Relaxed structures from a DFT study of interstitial Be at the As core of the 30° Shockley partial in GaAs (F-43m)

They can include metastable forms and reference structures, such as a clean host or a free molecule. Learned potentials proposed many of the starting structures, and made any amorphous part.

The defect in the dipole's cell (As288BeGa288, charge -2), relaxed in r2SCAN:
577
Lattice="21.4436 -19.6645 0.9696 20.3312 19.6645 -0.8532 0 0 16.0337" pbc="T T T"
As 12.496 9.4 -0.362
Ga 28.732 10.247 -0.277
As 17.194 6.127 -0.186
Ga 19.512 6.94 -0.151
Ga 26.461 6.947 -0.201
As 19.492 9.395 -0.161
As 26.435 9.398 -0.201
Ga 14.829 10.21 -0.234
Ga 21.809 10.213 -0.152
As 14.856 12.673 -0.204
Ga 17.244 3.671 -0.123
Ga 24.218 3.675 -0.098
As 24.156 6.127 -0.149
As 21.817 12.668 -0.115
Ga 17.188 13.486 -0.128
Ga 24.13 13.495 -0.137
As 24.167 15.947 -0.061
As 17.25 15.942 -0.041
Ga 19.581 16.776 -0.011
Ga 15.128 0.385 0.054
Ga 26.861 -2.858 0.236
Ga 12.966 -2.842 0.261
As 31.644 -3.585 0.396
Ga 10.734 -6.234 0.486
Ga 31.625 -6.068 0.495
As 10.743 -3.825 0.527
As 8.404 -6.986 0.614
Ga 6.142 -2.865 0.762
Ga 34.001 -2.807 0.864
As 6.243 -0.409 0.955
Ga 3.981 0.418 0.971
As 41.201 -0.424 1.11
Ga 38.921 0.413 1.167
As 4.234 2.875 1.214
As 34.161 -0.364 1.283
Ga 6.603 3.66 1.294
As 6.647 6.13 1.377
Ga 34.491 3.749 1.512
As 34.53 6.19 1.543
Ga 8.995 6.914 1.543
Ga 11.331 10.25 1.614
As 11.415 2.779 1.676
As 32.19 2.998 1.679
As 13.687 6.117 1.716
Ga 29.911 7.005 1.677
As 29.897 9.442 1.701
Ga 13.723 3.649 1.785
As 27.625 6.139 1.795
Ga 16.01 6.937 1.802
As 16.002 9.398 1.784
As 22.965 9.392 1.848
Ga 18.326 10.212 1.84
Ga 25.275 10.211 1.812
As 25.271 12.658 1.848
As 9.473 -0.604 1.93
As 18.434 2.856 1.902
As 25.383 2.858 1.911
Ga 20.741 3.67 1.917
Ga 27.679 3.684 1.853
As 20.682 6.124 1.861
Ga 22.992 6.94 1.855
As 18.343 12.669 1.878
Ga 20.665 13.491 1.899
As 23.221 -0.419 2.047
As 30.042 -0.406 1.957
Ga 11.678 0.327 2.021
Ga 18.575 0.405 2.049
Ga 25.519 0.404 2.01
As 20.714 15.945 1.983
Ga 23.033 16.783 1.966
As 16.29 -0.417 2.08
As 18.728 -16.787 2.214
Ga 21.043 -15.958 2.184
As 21.046 -3.684 2.188
Ga 16.403 -2.867 2.206
Ga 23.356 -2.87 2.191
As 21.11 -13.501 2.257
Ga 16.502 -12.665 2.316
Ga 23.433 -12.684 2.268
As 16.506 -10.217 2.337
As 23.454 -10.226 2.293
Ga 18.815 -9.403 2.293
Ga 25.78 -9.415 2.337
As 18.793 -6.952 2.273
As 25.771 -6.957 2.308
Ga 14.159 -6.138 2.336
Ga 21.103 -6.137 2.257
As 14.113 -3.69 2.269
As 28.054 -3.679 2.284
Ga 30.374 -2.82 2.322
Ga 28.097 -6.136 2.378
Ga 32.169 0.658 2.379
As 30.454 -10.266 2.478
Ga 11.885 -9.434 2.462
As 11.874 -7.001 2.486
As 32.795 -6.935 2.535
Ga 9.555 -2.919 2.502
Ga 7.244 -6.182 2.639
As 7.263 -3.752 2.711
Ga 35.136 -6.151 2.758
As 35.191 -3.692 2.846
Ga 37.547 -2.89 2.943
As 2.828 -0.416 2.965
Ga 0.55 0.419 3.03
Ga 7.556 0.381 2.977
As 37.784 -0.436 3.155
Ga 35.504 0.366 3.251
As 7.791 2.835 3.309
As 35.617 2.855 3.465
Ga 10.17 3.59 3.595
As 10.166 6.078 3.584
Ga 33.382 7 3.566
As 12.498 9.406 3.647
Ga 31.085 3.853 3.694
As 31.053 6.267 3.685
Ga 12.493 6.928 3.692
Ga 28.741 10.233 3.729
As 14.934 2.847 3.83
As 28.842 2.865 3.845
As 17.193 6.125 3.822
Ga 26.465 6.953 3.805
As 19.492 9.394 3.846
As 26.436 9.402 3.805
Ga 14.828 10.22 3.775
As 14.85 12.684 3.807
As 21.916 2.854 3.932
Ga 17.247 3.668 3.886
Ga 24.217 3.672 3.909
As 24.16 6.126 3.857
Ga 19.511 6.938 3.857
Ga 21.809 10.213 3.856
As 21.818 12.667 3.892
Ga 17.183 13.49 3.885
Ga 24.132 13.492 3.868
As 24.171 15.946 3.943
Ga 22.054 0.402 4.04
Ga 28.913 0.383 3.981
As 17.238 15.946 3.98
Ga 19.568 16.778 4.002
As 12.817 -0.44 4.079
As 19.761 -0.416 4.056
As 26.629 -0.421 4.057
Ga 15.097 0.397 4.061
As 22.187 -16.783 4.179
Ga 17.579 -15.962 4.237
Ga 24.523 -15.958 4.191
As 17.577 -3.688 4.211
As 24.533 -3.691 4.219
Ga 19.875 -2.867 4.181
As 17.643 -13.503 4.303
As 24.591 -13.499 4.272
Ga 19.955 -12.683 4.269
Ga 26.929 -12.693 4.338
As 19.97 -10.226 4.294
Ga 15.35 -9.4 4.35
Ga 22.287 -9.411 4.293
As 15.327 -6.954 4.332
As 22.27 -6.956 4.271
Ga 17.63 -6.137 4.278
Ga 24.59 -6.145 4.296
Ga 12.944 -2.882 4.274
Ga 26.85 -2.866 4.253
As 13.05 -10.231 4.444
As 26.956 -10.227 4.354
As 29.302 -6.937 4.408
As 31.66 -3.583 4.401
Ga 29.292 -9.414 4.457
Ga 10.702 -6.165 4.492
Ga 31.631 -6.068 4.501
As 10.671 -3.73 4.501
As 8.399 -6.992 4.618
Ga 6.155 -2.891 4.746
Ga 34.04 -2.845 4.857
As 6.288 -0.433 4.905
Ga 32.252 0.653 4.864
Ga 4.021 0.423 4.964
As 41.156 -0.421 5.134
Ga 38.869 0.414 5.207
As 4.242 2.88 5.217
As 34.374 -0.43 5.28
Ga 6.604 3.679 5.291
As 6.647 6.143 5.382
Ga 34.512 3.754 5.488
As 34.539 6.193 5.547
As 32.228 2.978 5.642
Ga 8.994 6.924 5.556
Ga 11.331 10.253 5.624
As 11.398 2.799 5.67
As 13.684 6.115 5.726
Ga 29.906 7.013 5.717
As 29.895 9.446 5.724
Ga 13.722 3.647 5.796
Ga 27.67 3.687 5.831
As 27.62 6.142 5.803
Ga 16.009 6.936 5.809
As 16.001 9.396 5.79
Ga 18.326 10.209 5.847
Ga 25.275 10.21 5.821
As 18.438 2.856 5.91
As 25.376 2.857 5.92
Ga 20.745 3.67 5.925
As 20.683 6.124 5.868
Ga 22.994 6.939 5.861
As 22.966 9.391 5.855
As 18.345 12.665 5.884
As 25.271 12.658 5.857
Ga 20.666 13.488 5.904
As 30.241 -0.35 5.951
Ga 11.558 0.355 6.023
Ga 18.59 0.404 6.043
Ga 25.481 0.403 6.047
As 20.717 15.943 5.986
Ga 23.035 16.782 5.965
As 16.307 -0.419 6.064
As 23.193 -0.422 6.072
As 18.717 -16.786 6.226
Ga 21.037 -15.957 6.194
As 21.042 -3.686 6.201
Ga 16.407 -2.87 6.205
Ga 23.351 -2.872 6.203
As 21.107 -13.5 6.266
Ga 16.507 -12.661 6.321
Ga 23.431 -12.681 6.277
As 16.507 -10.212 6.347
As 23.456 -10.223 6.301
Ga 18.816 -9.402 6.303
Ga 25.784 -9.41 6.346
As 18.791 -6.951 6.285
As 25.78 -6.949 6.316
Ga 14.164 -6.15 6.343
Ga 21.101 -6.138 6.268
As 14.119 -3.705 6.273
As 28.077 -3.661 6.289
Ga 30.402 -2.784 6.32
Ga 28.109 -6.125 6.385
As 30.454 -10.26 6.49
Ga 11.884 -9.436 6.458
As 11.872 -7.003 6.461
As 32.792 -6.933 6.547
Ga 9.54 -2.91 6.535
Ga 7.244 -6.185 6.643
As 7.255 -3.751 6.721
Ga 35.132 -6.148 6.778
As 35.176 -3.688 6.882
As 2.837 -0.416 6.945
Ga 7.462 0.389 6.91
Ga 37.528 -2.878 6.963
Ga 0.563 0.42 7.017
As 9.625 -0.58 7.089
As 37.703 -0.417 7.206
Ga 35.41 0.445 7.338
As 7.766 2.833 7.302
As 35.6 2.903 7.485
Ga 10.154 3.576 7.604
As 10.162 6.067 7.596
Ga 33.378 6.99 7.572
Ga 31.086 3.732 7.68
As 31.073 6.183 7.684
Ga 12.49 6.925 7.701
As 12.496 9.404 7.655
Ga 28.73 10.24 7.739
As 14.94 2.841 7.837
As 28.814 2.887 7.843
As 17.194 6.128 7.83
Ga 26.46 6.944 7.816
As 26.433 9.395 7.814
Ga 14.83 10.212 7.783
As 14.856 12.675 7.814
Ga 28.998 0.442 7.915
As 21.915 2.852 7.943
Ga 17.248 3.671 7.892
Ga 24.217 3.673 7.92
As 24.154 6.126 7.867
Ga 19.513 6.939 7.866
As 19.492 9.395 7.856
Ga 21.809 10.212 7.864
As 21.814 12.667 7.901
Ga 17.188 13.486 7.89
Ga 24.127 13.49 7.874
As 12.889 -0.449 8.028
As 26.699 -0.409 8.034
As 17.25 15.942 7.977
As 24.159 15.943 7.951
Ga 19.581 16.776 8.007
As 19.731 -0.416 8.079
Ga 15.151 0.388 8.057
Ga 22.027 0.399 8.062
As 22.19 -16.783 8.183
Ga 24.525 -15.957 8.194
As 17.566 -3.685 8.222
As 24.543 -3.685 8.225
Ga 19.867 -2.868 8.192
Ga 17.58 -15.957 8.251
As 17.642 -13.499 8.313
As 24.592 -13.499 8.279
Ga 19.955 -12.682 8.279
Ga 26.929 -12.693 8.346
As 19.973 -10.225 8.303
Ga 22.29 -9.409 8.302
As 15.318 -6.956 8.348
As 22.275 -6.953 8.279
Ga 17.623 -6.136 8.288
Ga 24.596 -6.14 8.303
Ga 12.965 -2.891 8.281
Ga 26.862 -2.858 8.254
As 26.955 -10.228 8.365
Ga 15.344 -9.405 8.362
As 29.298 -6.939 8.42
As 31.644 -3.585 8.413
As 13.04 -10.231 8.451
Ga 29.291 -9.416 8.47
Ga 10.729 -6.243 8.496
Ga 31.626 -6.068 8.513
As 10.72 -3.833 8.461
As 8.399 -6.993 8.624
Ga 6.134 -2.882 8.746
Ga 34.001 -2.807 8.882
As 6.199 -0.411 8.873
Ga 3.946 0.429 8.981
As 41.201 -0.424 9.132
Ga 38.921 0.413 9.188
As 4.23 2.881 9.229
As 34.162 -0.364 9.301
Ga 6.599 3.676 9.294
As 6.645 6.139 9.393
Ga 34.491 3.749 9.529
As 34.531 6.189 9.56
Ga 8.997 6.907 9.573
Ga 11.331 10.248 9.634
As 11.415 2.804 9.685
As 32.191 2.998 9.696
As 13.687 6.123 9.734
Ga 29.911 7.004 9.694
As 29.896 9.442 9.718
Ga 13.734 3.66 9.8
As 27.624 6.139 9.812
Ga 16.013 6.939 9.819
As 16.002 9.399 9.801
Ga 25.274 10.207 9.828
As 18.431 2.855 9.92
As 25.383 2.858 9.928
Ga 20.74 3.669 9.934
Ga 27.679 3.683 9.87
As 20.68 6.123 9.878
Ga 22.992 6.938 9.872
As 22.964 9.391 9.864
Ga 18.327 10.212 9.857
As 18.344 12.669 9.896
As 25.267 12.656 9.863
Ga 20.666 13.49 9.916
As 30.043 -0.407 9.973
Ga 11.799 0.387 10.034
Ga 25.519 0.404 10.027
As 20.716 15.945 10.001
Ga 23.037 16.78 9.982
As 16.267 -0.418 10.11
As 23.221 -0.419 10.065
Ga 18.563 0.404 10.074
As 18.728 -16.787 10.232
Ga 21.043 -15.958 10.201
As 21.046 -3.685 10.205
Ga 16.403 -2.868 10.222
Ga 23.356 -2.871 10.208
As 9.537 -0.594 10.185
As 21.11 -13.502 10.274
Ga 16.503 -12.666 10.333
Ga 23.432 -12.684 10.286
As 23.454 -10.227 10.31
Ga 18.816 -9.404 10.31
As 18.794 -6.952 10.29
As 25.771 -6.957 10.326
Ga 21.104 -6.138 10.274
As 14.11 -3.69 10.298
As 28.054 -3.679 10.302
Ga 30.374 -2.82 10.339
As 16.507 -10.217 10.354
Ga 25.78 -9.415 10.356
Ga 14.16 -6.141 10.362
Ga 28.097 -6.137 10.396
Ga 32.17 0.657 10.397
As 30.455 -10.271 10.502
Ga 11.885 -9.438 10.479
As 11.873 -7.002 10.498
Ga 9.56 -3.049 10.466
As 32.795 -6.937 10.553
Ga 7.24 -6.194 10.647
As 7.243 -3.755 10.716
Ga 35.136 -6.152 10.777
As 35.19 -3.693 10.864
Ga 7.372 0.433 10.868
Ga 37.547 -2.891 10.961
As 2.834 -0.419 10.988
Ga 0.552 0.418 11.053
As 37.784 -0.437 11.175
Ga 35.504 0.366 11.27
As 7.793 2.838 11.307
As 35.617 2.854 11.483
As 10.168 6.04 11.613
Ga 33.382 6.999 11.583
Ga 10.21 3.538 11.671
Ga 31.085 3.853 11.711
As 31.053 6.267 11.702
Ga 12.489 6.916 11.717
As 12.495 9.397 11.665
Ga 28.74 10.232 11.746
As 17.19 6.124 11.84
Ga 26.466 6.953 11.822
As 26.435 9.403 11.822
Ga 14.826 10.214 11.794
As 14.849 12.68 11.825
As 14.926 2.855 11.855
As 21.916 2.854 11.949
As 28.843 2.865 11.861
Ga 17.247 3.668 11.905
Ga 24.217 3.672 11.926
As 24.16 6.127 11.874
Ga 19.51 6.938 11.875
As 19.492 9.393 11.864
Ga 21.81 10.212 11.873
As 21.82 12.668 11.91
Ga 17.182 13.487 11.903
Ga 24.136 13.49 11.886
Ga 28.914 0.383 11.998
As 17.239 15.944 11.997
As 24.178 15.946 11.96
Ga 19.57 16.776 12.021
As 19.759 -0.416 12.074
As 26.63 -0.421 12.073
Ga 15.09 0.412 12.104
Ga 22.053 0.402 12.056
As 22.187 -16.784 12.196
Ga 24.523 -15.958 12.209
As 17.575 -3.687 12.227
As 24.534 -3.692 12.237
Ga 19.874 -2.867 12.197
As 12.754 -0.388 12.226
Ga 17.579 -15.963 12.254
As 17.643 -13.504 12.32
As 24.59 -13.5 12.291
Ga 19.955 -12.684 12.287
As 19.971 -10.227 12.311
Ga 22.287 -9.411 12.311
As 22.271 -6.957 12.288
Ga 17.632 -6.137 12.294
Ga 24.59 -6.145 12.314
Ga 12.959 -2.852 12.3
Ga 26.85 -2.866 12.27
Ga 26.929 -12.697 12.36
As 26.956 -10.23 12.373
Ga 15.351 -9.403 12.368
As 15.329 -6.956 12.353
As 29.301 -6.938 12.426
As 31.659 -3.584 12.418
As 13.051 -10.231 12.461
Ga 29.292 -9.416 12.478
Ga 10.703 -6.199 12.513
Ga 31.631 -6.069 12.518
As 10.683 -3.745 12.525
As 8.392 -6.99 12.636
Ga 9.918 -0.583 12.559
Ga 6.163 -2.89 12.768
Ga 34.039 -2.846 12.875
As 6.321 -0.427 12.924
Ga 32.252 0.653 12.88
Ga 4.03 0.419 12.988
As 41.16 -0.423 13.155
Ga 38.871 0.413 13.226
As 4.243 2.876 13.235
As 34.372 -0.431 13.297
Ga 6.607 3.662 13.313
As 6.651 6.13 13.399
Ga 34.512 3.754 13.505
As 34.539 6.193 13.563
Ga 9 6.911 13.577
Ga 11.33 10.249 13.641
As 11.411 2.64 13.725
As 32.228 2.978 13.659
As 13.675 6.094 13.747
Ga 29.906 7.014 13.734
As 29.895 9.449 13.742
Ga 13.686 3.619 13.824
Ga 27.671 3.688 13.848
As 27.62 6.143 13.821
Ga 16 6.924 13.829
As 15.997 9.388 13.807
Ga 25.278 10.212 13.839
As 18.436 2.857 13.929
As 25.376 2.858 13.937
Ga 20.744 3.671 13.942
As 20.684 6.125 13.886
Ga 22.995 6.94 13.878
As 22.968 9.394 13.873
Ga 18.323 10.205 13.865
As 18.345 12.662 13.901
As 25.274 12.662 13.877
Ga 20.666 13.487 13.923
As 30.241 -0.35 13.968
As 20.721 15.942 14.003
Ga 23.042 16.781 13.988
As 16.3 -0.417 14.093
As 23.196 -0.422 14.086
Ga 18.587 0.405 14.058
Ga 25.483 0.404 14.062
As 18.718 -16.787 14.244
Ga 21.038 -15.958 14.213
As 21.042 -3.686 14.217
Ga 16.405 -2.869 14.221
Ga 23.351 -2.872 14.219
Be 11.733 0.399 14.213
As 21.107 -13.501 14.283
Ga 16.508 -12.663 14.338
Ga 23.43 -12.681 14.296
As 23.456 -10.223 14.318
Ga 18.816 -9.402 14.32
As 18.792 -6.951 14.302
As 25.779 -6.95 14.333
Ga 21.102 -6.138 14.285
As 14.116 -3.697 14.297
As 28.077 -3.66 14.306
Ga 30.402 -2.784 14.337
As 16.508 -10.215 14.363
Ga 25.784 -9.411 14.365
Ga 14.166 -6.144 14.36
Ga 28.108 -6.123 14.401
As 30.455 -10.27 14.506
Ga 11.885 -9.437 14.476
As 11.877 -7.003 14.486
As 32.791 -6.936 14.563
Ga 9.564 -2.989 14.632
Ga 7.247 -6.181 14.669
Ga 35.131 -6.15 14.795
As 7.251 -3.74 14.753
As 35.175 -3.69 14.899
As 9.704 -0.54 14.946
Ga 37.527 -2.879 14.979
As 2.854 -0.419 14.969
Ga 0.575 0.419 15.034
Ga 7.437 0.395 15.007
As 37.701 -0.418 15.222
As 7.784 2.835 15.329
Ga 35.409 0.445 15.354
As 35.6 2.903 15.502
Ga 10.193 3.55 15.618
As 10.167 6.05 15.61
Ga 33.378 6.99 15.589
Ga 31.085 3.733 15.696
As 31.073 6.184 15.7
Ga 12.488 6.921 15.719
Ga 28.998 0.442 15.932
As 14.939 2.839 15.857
As 28.814 2.887 15.86
As 12.86 -0.404 16.031
As 21.916 2.854 15.959
As 19.738 -0.416 16.089
As 26.699 -0.409 16.05
Ga 22.032 0.4 16.074
As 22.194 -16.783 16.201
Ga 24.529 -15.959 16.218
As 17.566 -3.685 16.237
As 24.542 -3.684 16.242
Ga 19.866 -2.867 16.207
Ga 17.58 -15.957 16.268
As 17.642 -13.499 16.33
As 24.593 -13.501 16.295
Ga 19.955 -12.681 16.296
As 19.973 -10.225 16.32
Ga 22.29 -9.409 16.319
As 22.275 -6.953 16.296
Ga 17.624 -6.135 16.303
Ga 24.595 -6.14 16.32
Ga 26.932 -12.702 16.365
As 26.956 -10.234 16.38
Ga 15.344 -9.406 16.377
As 15.32 -6.957 16.362
As 29.297 -6.938 16.434
As 13.04 -10.231 16.469
Ga 29.29 -9.415 16.483
